Simulation summary

Within DFT-HSE06, Zr incorporated on the Si sublattice adjacent to S incorporated on the O sublattice in alpha-quartz silicon(IV) oxide (charge -1, spin 1/2, about C1 symmetry, nucleus: Si with 4 O at 1.60 to 1.62 Å, 5.05 Å from the atom with the most spin) (remark: the isotropic part lacks core polarization) is found to have a ²⁹Si a_iso of -11.4 MHz and an anisotropic part b of the silicon-29 hyperfine interaction (where A∥ = a + 2b) of -0.53 MHz.

one Sr atom on free-standing monolayer 1H-WS2 with a vacancy of one W and three of its S neighbours (cut from the upper face) (where it lands from above) was studied in r²SCAN+rVV10, where its net Bader charge of Sr equals 1.55 e, its Hirshfeld-partitioned spin magnetization on Sr equals 0.00 μB, its total spin moment of the cell equals 0.0 μB, its closest Sr–S distance equals 3.04 angstrom and its closest Sr–W distance equals 3.28 angstrom.

Within LAK ΔSCF on r²SCAN geometries, an In atom (with a share of the trapped electrons; neighbours O at 2.20, 2.26, 2.30 and 2.53 Å; nearest metal Zn at 2.80 Å; 2.45 Å from the defect) at interstitial H (charge -1; as a hydroxyl; nearest metals In at 2.4 Å, In at 2.7 Å, In at 2.7 Å, In at 2.8 Å and Zn at 2.8 Å) in amorphous In-Zn-O with In:Zn = 2:1 (remark: not checked against measurements; a learned potential made the glass; the structure isn't a minimum in HSE06; it may ionize in a larger cell; metals trap two of the electrons, and in HSE06 such forms are almost never as stable as charge +1; without the cell's charged background, about 0.2 eV higher per unit of positive charge) is found to have an In 3d BE shift vs. mean In BE of the defect-free film of -0.02 eV.

Within PBEsol on r²SCAN geometries, vacancy-mediated migration of Y in tetragonal NbAl₃ (niobium trialuminide) (I4/mmm) (Al-site substitutional–vacancy pair, vacancy also on the Al site) (remark: the same calculation in r2SCAN missed its lab check) is found to have an extrinsic diffusion activation energy (fixed vacancy concentration) of 1.37 eV.

polar orthorhombic ZrO₂ whose cation sites are 3.12% Y and 3.12% Gd, with 1.56% of the O sites vacant to compensate (at zero stress, one Zr₃₀YGdO₆₃ SQS realization, spatially uniform switching, roles of polar and spacer layers exchanged) was studied in HSE06 on r²SCAN+rVV10 geometries (remark: 4f levels left out), where its calculated energy band gap (at the transition state) equals 5.09 eV.

Within r²SCAN ΔSCF on r²SCAN+rVV10 geometries, a C atom (in C6H18HfN3; bonded to 3 H and N; 2.0 Å above the adsorbate-free surface's top heavy atom; one of 5 alike) of the adsorbed product of the step Hf(NMe2)4 → Hf(NMe2)3* + NMe2* on bare β-Ga₂O₃ (010) surface (coverage 0.73 × 10¹⁴ cm⁻²) (remark: its lab check passed, but had no case like this; the surface is metastable, as it has a lower form; the product may have lower forms) is found to have a binding energy E_b of the carbon 1s level with respect to the vacuum level of the surface without adsorbates (calibrated to one measured line) of 291.53 eV.

Within r²SCAN-D4/SMD//B3LYP-D4, the aqueous cleavage of the Si-O bond of Si(OH)F2-OSi(OH)3 (a cluster model of SiO2) by water (helped by NH3) (3 further explicit waters, etchant at 1 mol/L, associative path) (remark: this method missed its lab check) is found to have a ΔG(separated reactants → reactant complex) at 25 °C of -28.0 kJ/mol, a Gibbs free energy of the first transition state (Si-O bond formation and H transfer) relative to the separated reactants at 25 °C of -2.3 kJ/mol, a Gibbs free energy of the intermediate (adduct) relative to the separated reactants at 25 °C of -37.5 kJ/mol, a Gibbs energy at 25 °C of the second transition state, where the silicon–oxygen bond breaks, referenced to infinitely separated reactants of 11.8 kJ/mol and a product-complex free energy at 25 °C, referenced to the free reactants of -15.1 kJ/mol.

Within HSE06 ΔSCF, a Si atom (bonded to 3 Si at 2.35 to 2.42 Å; 3.5 Å from the defect's centre; 6.8 Å into the Si from the other interface) at a Si vacancy (charge -2; 8.6 Å into the Si from the interface) in a stack of SiO2 on Si(110) (remark: atoms' shifts narrowly missed their lab check; one small model of the interface; the frozen core made Si's shifts 12% too large in test molecules) is found to have a Si 2p core-level shift (CLS) referenced to the same atom in the defect-free cell of -1.09 eV.